At the r2SCAN+rVV10 level, the etch step (*Si)2(*SiH)Si(OH) + HBr(g) → (*Si)2SiBr(OH) + *SiH2 (HBr breaking the Si-Si dimer bond) on Si(100)-(2×1) with one OH and one H on each dimer, all OH on the same side of the dimer row (1.18 nm² cell) (remark: the surface is metastable, as it has a lower form) shows a zero-point correction to the activation barrier (from the adsorbed state) of -0.06 eV, a zero-point correction to the transition-state energy (relative to the separated reactants) of -0.01 eV and a zero-point correction to the reaction energy (from the separated reactants to the product) of 0.08 eV.

According to r2SCAN+rVV10, the etch step I(g) → I (on its neighbour Ge), with the surface's Ge-Ge (the named bond) parted, and Ge-H formed (the first reaction of I• near the Ge-Ge dimer bond of (*Ge)2(*GeH)GeI) on Ge(100)-(2×1):H with one H on each dimer atom (1.28 nm² cell) has a zero-point correction to the activation barrier (from the adsorbed state) of -0.01 eV.

According to r2SCAN+rVV10, the reaction SiH3* → SiH2* + H* (further dissociation; following SiH3(NiPr2) → SiH3* + NiPr2*; the grafted Si is bonded to one O of the surface) on clean m-HfO2(-111) (1.31 nm² cell) has a zero-point correction to the activation barrier of -0.02 eV and a zero-point correction to the reaction energy of -0.01 eV.

At the r2SCAN+rVV10 level, the reaction N-H* + Ni(acac)2 → N-Ni(acac)* + Hacac (first ligand exchange) on (0001) surface of β-Si3N4 covered by 6.0 NH2 and 6.0 NH per nm² (1.50 nm² cell) shows a zero-point correction to the activation barrier (from the adsorbed state) of -0.05 eV, a zero-point correction to the transition-state energy (relative to the separated reactants) of -0.04 eV, a zero-point correction to the adsorption energy before reaction of 0.00 eV and a zero-point correction to the reaction energy (from the separated reactants to the separated products) of -0.05 eV.

According to r2SCAN+rVV10, the reaction O-H* + BF3 → O-BF2* + HF (first ligand exchange) on hydroxylated α-Al2O3(0001) surface bearing 15.3 bridging OH per nm² (1.37 nm² cell) has a zero-point correction to the activation barrier (from the adsorbed state) of -0.11 eV, a zero-point correction to the transition-state energy (relative to the separated reactants) of -0.07 eV, a zero-point correction to the adsorption energy before reaction of 0.04 eV and a zero-point correction to the reaction energy (from the separated reactants to the separated products) of -0.08 eV.

At the r2SCAN+rVV10 level, the ligand transfer O* + GeF4 → O-GeF3* + F*, which hands F to a top Si atom (originally bonded to 4 O) on amorphous SiO2 with 1.4 free OH per nm² (1.45 nm² cell) (remark: one patch of a glass that a learned potential made; the saddle covers only a later part of the step; the site is in a strained three-membered ring; the surface is metastable, as it has a lower form) shows a zero-point correction to the activation barrier (from the adsorbed state) of -0.02 eV and a zero-point correction to the transition-state energy (relative to the separated reactants) of 0.03 eV.

According to r2SCAN+rVV10, the reaction O-H* + O-TiBr3* → (O)2TiBr2* + HBr (later ligand exchange; following O-H* + TiBr4 → O-TiBr3* + HBr; the grafted Ti is bonded to one O and one OH of the surface) on hydroxylated anatase TiO2(001), with 4.7 terminal OH per nm² (1.28 nm² cell) has a zero-point correction to the activation barrier of -0.10 eV and a zero-point correction to the reaction energy (to the separated products) of -0.15 eV.

At the r2SCAN+rVV10 level, the etch step (*Si)2SiCl2 → the surface without it + SiCl2(g) (SiCl2 leaving; once the site has reacted with 1 HCl) on (100) surface of Si0.5Ge0.5 in the 2×1 reconstruction with one Cl at each end of every dimer (at the Si that starts bonded to Cl at 2.06, Cl at 2.07, Si at 2.36 and Si at 2.38 Å, whose 2.36 Å bond breaks, whose 2.38 Å bond breaks, 1.22 nm² cell) (remark: includes the strain of a crowded layer; one random arrangement of the alloy; other bonds change too) shows a zero-point correction to the activation barrier of -0.06 eV and a zero-point correction to the reaction energy (to the separated products) of -0.09 eV.

According to r2SCAN+rVV10, the etch step *InCl + HCl(g) → *InCl-Cl + H (on 1 As), where Cl is shared with In (HCl splitting its H-Cl bond; once the site has reacted with 1 HCl) on bare (110)-oriented InAs substrate (1.57 nm² cell) (remark: the molecule first splits at other atoms) has a zero-point correction to the activation barrier (from an intermediate) of 0.00 eV and a zero-point correction to the transition-state energy (relative to the separated reactants) of 0.04 eV.

According to r2SCAN+rVV10, the etch step *Ni + *F → NiF(g) (the Ni is an adatom, and takes F from the terrace) on Ni(111) with 1.2 F/nm² on the terrace (0.83 nm² cell) has a zero-point correction to the activation barrier of -0.02 eV.

At the r2SCAN+rVV10 level, the reaction AlCl3 → AlCl2* + Cl* (dissociative adsorption) on unpassivated Pt(111) surface (1.07 nm² cell) (remark: its electronic state is in doubt) shows a zero-point correction to the activation barrier (from the adsorbed state) of -0.02 eV, a zero-point correction to the transition-state energy (relative to the separated reactants) of 0.00 eV, a zero-point correction to the adsorption energy before reaction of 0.01 eV and a zero-point correction to the reaction energy (from the separated reactants to the product) of 0.01 eV.

At the r2SCAN+rVV10 level, the etch step *GaCl2 + Cl2(g) → *GaCl2-Cl + Cl (on 1 As), where Cl is shared with Ga (Cl2 splitting its Cl-Cl bond; once the site has reacted with 2 Cl2) on bare GaAs(110) (1.35 nm² cell) (remark: the molecule first splits at other atoms; the saddle covers only a later part of the step) shows a zero-point correction to the activation barrier (from the start of the path) of -0.01 eV and a zero-point correction to the transition-state energy (relative to the separated reactants) of 0.01 eV.

According to r2SCAN+rVV10, the etch step (*C)3Si• + CF4(g) → (*C)3SiF + CF3(g) (the dangling bond taking F from CF4) on H-terminated 4H-SiC(0001) (one H per surface Si atom) (0.98 nm² cell) (remark: on the hexagonally stacked one of this polytype's two terraces) has a zero-point correction to the activation barrier (from the adsorbed state) of -0.07 eV, a zero-point correction to the transition-state energy (relative to the separated reactants) of -0.06 eV, a zero-point correction to the adsorption energy before reaction of 0 eV and a zero-point correction to the reaction energy (from the separated reactants to the separated products) of -0.04 eV.

According to r2SCAN+rVV10, the reaction ZnEt2 → ZnEt* + Et* (dissociative adsorption) on unpassivated Ta(110) surface (1.23 nm² cell) has a zero-point correction to the activation barrier (from the adsorbed state) of -0.02 eV, a zero-point correction to the transition-state energy (relative to the separated reactants) of -0.09 eV, a zero-point correction to the adsorption energy before reaction of -0.07 eV and a zero-point correction to the reaction energy (from the separated reactants to the product) of -0.06 eV.

According to r2SCAN+rVV10, the reaction WF5* → WF4* + F* (further dissociation; following WF6 → WF5* + F*; the grafted W is bonded to two O of the surface) on bare (-111) surface of monoclinic ZrO2 (1.33 nm² cell) has a zero-point correction to the activation barrier of -0.02 eV and a zero-point correction to the reaction energy of -0.01 eV.